Simulation summary

At the HSE06 on r2SCAN geometries level, an O atom (bonded to 3 Ga at 1.88 to 1.92 Å) in amorphous ternary oxide containing indium and gallium in a mole ratio of 1 to 2 (pristine structure from quench run 5) (remark: such values missed their lab check; a learned potential made the glass) shows a ¹⁷O quadrupole coupling C_Q (eQV_zz/h) of 7.25 MHz.

According to r2SCAN+rVV10, perovskite BaZrO3 with 1 In_Zr and 1 Nb_Zr substitutions in 8 formula units (most favorable arrangement found, cell and ions relaxed, space group P-1, referred to pseudo-cubic axes a ≤ b ≤ c) (remark: not checked against measurements; its symmetry isn't settled) has an a of 4.179 Å, a b lattice parameter of 4.180 Å, a unit cell parameter c of 4.190 Å, a V_cell/Z of 73.19 Å³ and a mean angle subtended at a shared anion by adjacent octahedral cations of 178.2 °.

According to HSE06, B on Al's site next to Zr on Al's site in wurtzite AlN in P63mc (charge 0, spin 1/2, about C1 symmetry, nucleus: Zr with 5 N at 2.08 to 2.77 Å, part of the defect and with the most spin) has a spin density integrated over the atom's Voronoi cell of 0.569 electrons, a s-projected spin magnetization within the atom's PAW sphere of 0.038 electrons, a p-projected spin magnetization within the atom's PAW sphere of -0.002 electrons, a Nd↑ − Nd↓ in the atom's PAW sphere of 0.389 electrons and a f-orbital spin population in the atom's PAW sphere of 0.001 electrons.

At the harmonic transition-state theory on rev-vdW-DF2 level, the reaction Mo(N(CH3)2)* → Mo(CH3NCH2)* + H* on Mo/Si-terminated tetragonal MoSi2(110) (remark: this method missed its lab check on barriers; the barrier may be too low, as DFT didn't follow the whole path) shows a 200 °C forward rate constant, log10(k/s⁻¹) of 7.6, a 300 °C forward rate constant, log10(k/s⁻¹) of 8.5, a 400 °C forward rate constant, log10(k/s⁻¹) of 9.1 and a 300 °C reverse rate constant per site at unit coverages, log10(k/s⁻¹) of 10.4.

At the HSE06 level, the Mg-Al pair (Mg(In)–Al(In)) in c-indium oxide (charge 0, spin 1/2, on the In site with 6 O at a mean 2.18 Å and the In site with 6 O at a mean 2.19 Å, about C1 symmetry, nucleus: O with 1 Al at 1.93 Å, 2 In at 2.25 to 2.26 Å and 1 Mg at 2.28 Å, 2.54 Å from the atom with the most spin) (remark: a lower, rearranged state exists) shows a ¹⁷O isotropic hyperfine coupling constant of -23.2 MHz, an axial component of the ¹⁷O hyperfine tensor, (A∥ − A_iso)/2 of -23.7 MHz, a ¹⁷O quadrupolar coupling constant CQ of -3.59 MHz, an asymmetry parameter of the electric-field-gradient (EFG) tensor of 0.25, a spin density integrated over the atom's Voronoi cell of 0.142 electrons and a s-projected spin magnetization within the atom's PAW sphere of 0.004 electrons.

At the r2SCAN level, the vacancy-N pair (v(As)–N(As)) in zinc-blende gallium arsenide in F-43m (q = +3) shows a Bader effective charge of an individual Ga atom at a distance of 1.6 Å from the defect center of 0.87 e, an average partial charge from Bader analysis of 2 gallium atoms 2.9 Å away from the defect center of 0.87 e, an average partial charge from Bader analysis of 2 arsenic atoms 3.4 Å away from the defect center of -0.66 e, an average partial charge from Bader analysis of 2 gallium atoms 3.6 Å away from the defect center of 0.61 e, a Bader effective charge of an individual Ga atom at a distance of 4.0 Å from the defect center of 0.82 e and an average partial charge from Bader analysis of 2 arsenic atoms 4.4 Å away from the defect center of -0.65 e.

According to HSE06 on r2SCAN geometries, a Zn atom (bonded to 4 O at 1.92 to 2.00 Å) (the lower in coupling of 2 such) in amorphous In-Zn oxide (In:Zn = 1:5) (defect-free, quenched sample 5) (remark: such values missed their lab check; a learned potential made the glass) has a nuclear quadrupole coupling constant C_Q of ⁶⁷Zn of -16.5 MHz.

According to RPBE, cobalt at the coincidence-lattice interface of iridium (111) with the (0001) face of β-phase Si3N4 (1 solute per 1.60 nm², 25:3 surface unit cell match, twist angle 30°, Si3N4 strain 3.2% and 3.2%) (remark: the same calculation in r2SCAN missed its lab check; an idealized interface, with no sites tried inside the Si3N4; the fracture surfaces are metastable) has an effect of solute on work of separation, per solute atom, Rice-Wang (positive = cohesion-enhancing, negative = embrittling), Ir-side fracture surface carrying the solute of 0.14 eV.

According to PBE0-D3(BJ)/SMD//B3LYP-D4, the aqueous reaction HCl + Al(OH)2(OAlCl2(H2O))(H2O) → AlCl3(H2O) + Al(OH)3(H2O) (undissociated molecules at 1 mol/L in pure water, no explicit solvent) (remark: checked against only a few measurements) has a reaction Gibbs energy ΔrG at 25 °C of 14.0 kJ/mol.

At the r2SCAN level, Mo(i) migration in α-beryllium oxide (path: the lowest for long-range travel within one plane, charge +2) (remark: the supercell may bias an open shell's anisotropy; not checked against measurements) shows a diffusion barrier at -1.5% volume change under isotropic (hydrostatic) strain of 1.642 eV, a diffusion barrier at +1.5% volume change under isotropic (hydrostatic) strain of 1.675 eV, a hopping barrier for (001) biaxial strain of -2% of 1.814 eV, a hopping barrier for (001) biaxial strain of +2% of 1.530 eV, an Em under [100] uniaxial stress at -1% strain (most favourable orientation) of 1.630 eV and an Em under [100] uniaxial stress at +1% strain (most favourable orientation) of 1.601 eV.

According to PBEsol ΔSCF on r2SCAN+rVV10 geometries, a surface Ga atom (bonded to 5 O; 1.7 Å below the adsorbate-free surface's top heavy atom) beside reacted SiF4 (split into F3Si (on Ga and O) and F (on Ga)) on β-Ga2O3 (010) surface without adsorbates (at a coverage of 0.73/nm²) (remark: its lab check passed, but had no case like this; the surface is metastable, as it has a lower form; its calibration, in a metal, may not carry over; other products may be lower) has a Ga 2p3/2 core-level binding energy (CLBE, from the surface's pre-adsorption vacuum level, aligned to one measured peak) of 1123.61 eV.

According to ωB97M-V/SMD//B3LYP-D4, the aqueous oxidation of the Ge-Ge bond of GeH(OH)2-GeH3 (a cluster model of germanium) by H2O2 with HF (3 further explicit waters, etchant at 1 mol/L, its parts already together, multistep oxidation) (remark: this method missed its lab check) has a ΔGPC relative to isolated reactants (T = 25 °C) of -363.4 kJ/mol.

According to r2SCAN, a Zn atom (bonded to 4 O at 1.94 to 2.08 Å) in amorphous ternary oxide containing indium and zinc in a mole ratio of 2 to 1 (pristine structure from quench run 4) (remark: such values missed their lab check; a learned potential made the glass; the sign means little, as η is near 1) has a nuclear quadrupole coupling constant C_Q of ⁶⁷Zn of 18.1 MHz and an EFG tensor asymmetry of 0.97.

At the transition-state theory with Eckart tunneling on ωB97M-V//ωB97X-D3(BJ) level, the homogeneous gas-phase addition reaction Rh(acac)(1,5-COD) + CH3OH → RhH(CH3O)(acac)(1,5-COD) (acac: acetylacetonate, cod: 1,5-cyclooctadiene) (remark: this method missed its lab check on rates; may be far slower at low pressure) shows a log₁₀ of the rate coefficient in cm³ molecule⁻¹ s⁻¹ at 100 °C in the high-pressure limit of -37.4, a log₁₀ of the rate coefficient in cm³ molecule⁻¹ s⁻¹ at 200 °C in the high-pressure limit of -32.7, a log₁₀ of the rate coefficient in cm³ molecule⁻¹ s⁻¹ at 300 °C in the high-pressure limit of -29.6 and a log₁₀ of the rate coefficient in cm³ molecule⁻¹ s⁻¹ at 400 °C in the high-pressure limit of -27.3.

At the DD-r2SCAN level, Au incorporated on the Sn sublattice in rutile tin dioxide (lowest-energy configuration for each charge state) (remark: the spin is unsure; not checked against measurements) shows a ΔV_rel (q = -1, EF = EV) of 5.2 Å³ and a trace of the relaxation volume tensor for q = -1, EF at the CBM of -3.4 Å³.

At the r2SCAN+rVV10 level, the Mo/o-Hf0.5Zr0.5O2/Mo stack in short circuit ((001)-oriented Pca2_1 film, (110)-oriented metal) (film 8 cation planes thick, ordered alloying, bcc Mo at the film's in-plane lattice constant, sharp monodomain, cubic fluorite reference for P, P oriented bottom to top, one H interstitial between cation planes 4 and 5 (bottom-up count), one per 79 Å², neutral supercell, planes counted from the interface at the tail of the polarization) (remark: not checked against measurements) shows a defect-induced band shift in cation layer 7 with respect to the Fermi level of -0.03 eV and a defect-induced band shift in cation layer 8 with respect to the Fermi level of 0.02 eV.

According to r2SCAN, oxygen vacancy with incorporated nitrogen near the interface between amorphous La2O3 and the amorphous SiO2 beneath it (at a depth of 1.8 Å in amorphous La2O3 from interface 1) (remark: one site in one model; a metastable level in HSE06; the same calculation in HSE06 missed its lab check) has an E(0/-1) − EV, with EV of amorphous La2O3 of 1.33 eV.

According to CCSD(T) with measured sublimation enthalpies, the reaction Cu(P(CH3)3)Cp(g) + 25/2 O3(g) → Cu(s) + P(CH3)3(g) + 5 CO2(g) + 25/2 O2(g) + 5/2 H2O(g) has an enthalpy of reaction at 298 K of -47.17 eV.

According to ωB97M-V/C-PCM//B3LYP-D4, the aqueous cleavage of the Mo-O bond of MoO2(OH)-OMoO2OH (a cluster model of MoO3) by acid hydrolysis with H3O⁺ (6 further explicit waters, etchant at 1 mol/L, hydrolysis) (remark: this method missed its lab check; the change with temperature is unreliable; the metal has fewer neighbors than in many solids, so may react far more easily than its film; the metal may hold too few waters; ωB97M-V's barriers on metals are below measured ones; forms with a further bridge, which can be much lower, were left out) has a log10 of the Eyring rate constant per bond (s⁻¹) at 80 °C and 1 M etchant of 5.9 and a log10 of the Eyring rate constant per bond (s⁻¹) at 160 °C and 1 M etchant of 7.2.

According to binary-encounter-Bethe (BEB) theory on G0W0 levels//ωB97X-D3(BJ), gaseous Zr(NH2)(NMe2) (name: amido(dimethylamido)zirconium) (remark: not checked against measurements; a ground state's spin is unsure; spin-contaminated) has a σ_ion (total, electron impact, 50 eV) of 18.1 Å², a σ_ion (total, electron impact, 70 eV) of 18.5 Å², a σ_ion (total, electron impact, 100 eV) of 17.6 Å², a σ_ion (total, electron impact, 200 eV) of 13.6 Å², a σ_ion (total, electron impact, 500 eV) of 7.86 Å² and a σ_ion (total, electron impact, 1000 eV) of 4.73 Å².

At the rev-vdW-DF2 level, the reaction Al(CH3)2* + NiCl2* → Al(CH3)2Cl* + NiCl* on the Al-terminated Ni2Al3(10-11) surface (remark: the saddle is only one stage's, and another may be higher; DFT didn't follow the whole path) shows a TS Ni···Cl distance (bond cleavage) of 3.22 Å, an Al-Cl bond length in the transition state (forming bond) of 2.40 Å, an absolute value of the transition-state imaginary frequency, frozen slab of 21 cm⁻¹, a net QTAIM charge on the adsorbate in the transition state of -3.18 e and a ZPE correction to the forward barrier of 0.00 eV.

At the r2SCAN+rVV10//rev-vdW-DF2 level, SiF(a) + H(a) → HF(a) + Si(a) on Ir(100) (remark: the same calculation in rev-vdW-DF2 missed its lab check) shows a transition-state energy relative to the separately adsorbed reactants of 2.51 eV.

According to ωB97X-D3(BJ), the gas-phase oxidative addition of Si2H6 to the Ir amidinate Ir(Me-amd)(CO) to give Ir(Me-amd)(SiH3)2(CO) (Me-amd: N,N'-dimethylacetamidinate) has a first reactant's Hirshfeld charge on iridium of 0.06 e, a d(Si–Si) of the reacting bond in the second reactant of 2.33 Å, a Mayer bond order (MBO) of the second reactant's reacting Si–Si bond of 0.95 and a Hirshfeld charge of the reacting Si atom in the second reactant of 0.2 e.

According to r2SCAN, an O atom (bonded to 3 In and 1 Zn; 3.97 Å from the defect) at interstitial H (charge -1; as H on metal; nearest metals Zn at 1.6 Å, Zn at 1.7 Å, In at 3.1 Å, In at 3.4 Å and Zn at 3.4 Å) in amorphous In-Ga-Zn oxide (In:Ga:Zn = 5:1:6) (remark: such values missed their lab check; a learned potential made the glass; usually not the lowest form at this charge; includes a lasting rearrangement of the glass) has a ¹⁷O quadrupole coupling C_Q (eQV_zz/h) of 3.68 MHz and an EFG tensor asymmetry of 0.60.

According to HSE06, Si on Hf's site next to Sn on Hf's site in monoclinic HfO2 in P21/c (charge -1, spin 1/2, about C1 symmetry, nucleus: O with 2 Hf at 2.01 to 2.11 Å and 1 Sn at 2.07 Å, 2.07 Å from the atom with the most spin) (remark: this charge is never the stable one) has a p-projected spin magnetization within the atom's PAW sphere of 0.048 electrons.

At the rev-vdW-DF2 level, H adatom on Rh(211) with 2.2 MeCp per nm² preadsorbed (supercell area of 1.78 nm²) shows a smallest bond length between H of the adsorbate and Rh of the surface of 1.75 Å.

At the r2SCAN level, Pt incorporated on the Si sublattice in 4H-silicon carbide (4H polytype, charge +2, on the Si site with 4 C at 1.89 to 1.90 Å, atom: Si with 4 C at 1.87 to 1.91 Å, 3.1 Å from the defect) shows a ground-state q_Bader(Si) of 2.71 e and a change in Si Bader charge relative to the perfect crystal of -0.02 e.

At the PBEsol level, vanadium (V, which isn't a vacancy) on Ag's site next to a vacancy of Ag in Ag in Fm-3m (in the lowest form on its migration path) shows an on-site magnetic moment of the solute of 2.6 μB and a total magnetization change on defect formation of 3.5 μB.

According to transition-state theory with Eckart tunneling on PW6B95-D3(BJ)//ωB97X-D3(BJ), the vapor-phase conversion of RuH2(PF3)4 and CH3 into RuH(PF3)4 and CH4 by an abstraction mechanism (remark: not checked against measurements; overstated, as the saddle lies below the reactants) has a log₁₀ of the rate coefficient in cm³ molecule⁻¹ s⁻¹ at 100 °C in the high-pressure limit of -12.5, a log₁₀ of the rate coefficient in cm³ molecule⁻¹ s⁻¹ at 200 °C in the high-pressure limit of -12.5, a log₁₀ of the rate coefficient in cm³ molecule⁻¹ s⁻¹ at 300 °C in the high-pressure limit of -12.5 and a log₁₀ of the rate coefficient in cm³ molecule⁻¹ s⁻¹ at 400 °C in the high-pressure limit of -12.5.

According to r2SCAN, an O atom (bonded to 4 In; 3.11 Å from the defect) at an O vacancy with one H 2.6 Å away (charge -1; as H on metal; the missing O was bonded to 3 In; the metals nearest to the vacant site are In at 1.7 Å, In at 1.8 Å, In at 2.3 Å, In at 3.1 Å and Ga at 3.4 Å) in amorphous In-Ga-Zn-O (In:Ga:Zn = 2:1:1) (remark: not checked against measurements; a learned potential made the glass; it may ionize in a larger cell; metals trap two of the electrons, and in HSE06 such forms are almost never as stable as charge +1; without the cell's charged background, about 0.2 eV higher per unit of positive charge; with the core hole its sign may differ) has an O 1s XPS binding energy shift (initial-state approximation) referenced to the mean of all O sites in the defect-free film of -0.31 eV and a ΔEB(O 1s, initial state) with respect to the same site in the defect-free cell of -0.07 eV.

At the ωB97X-D3(BJ) level, the transition state of the gas-phase ligand exchange Ir(hfac)(CO)2 + AlCl3 → IrCl(CO)2 + Al(hfac)Cl2 (singlet path, step 1 of 2; hfac: hexafluoroacetylacetonate) shows an Al-O bond distance (bond that forms during the reaction) of 1.85 Å and a Mayer bond order of the new Al–O bond made by the reaction of 0.59.

At the HSE06 on r2SCAN geometries level, an O atom (bonded to 4 In at 2.07 to 2.44 Å) in amorphous ternary oxide containing indium and gallium in a mole ratio of 2 to 1 (pristine structure from quench run 6) (remark: such values missed their lab check; a learned potential made the glass) shows a ¹⁷O quadrupole coupling C_Q (eQV_zz/h) of 3.44 MHz.